DFT results

* InAlP2:Mg (P-4m2, [Mg] = 3.4×10²⁰ cm⁻³, 3.12% of In sites), ordered alloy phase, periodic dopants in the neutral charge state, undoped r2SCAN lattice vectors, spin-orbit effects omitted: LAK on r²SCAN geometries (remark: not checked against measurements) separation above the conduction band edge of the valley at 0.21 of the way from Γ to Z, undoped host 0.137 eV, change upon doping in the energy offset from the CBM of the conduction valley at fractional position 0.21 on the path from Γ to Z -0.006 eV, R electron valley energy relative to the conduction band bottom in the undoped host 0.323 eV, doping-induced change in the separation of the R conduction valley from the CB minimum 0.001 eV
* InAlP2 (P-4m2) with 1.56% Ge substitution for P (3.4×10²⁰ cm⁻³), ordered alloy phase, periodic dopants in the neutral charge state, undoped r2SCAN lattice vectors, spin-orbit effects omitted: r2SCAN meta-GGA (remark: not checked against measurements) separation above the conduction band edge of the valley at 0.21 of the way from Γ to Z, undoped host 0.134 eV, change upon doping in the energy offset from the CBM of the conduction valley at fractional position 0.21 on the path from Γ to Z 0.001 eV, R electron valley energy relative to the conduction band bottom in the undoped host 0.267 eV, doping-induced change in the separation of the R conduction valley from the CB minimum 0.003 eV